Calculations on TiSiO$_4$ (Cmmm, #65) (ε$_{biax}$ = +1.6% in the (010) plane) with hybrid DFT (HSE06) yield a computed band-gap energy of 2.6 eV.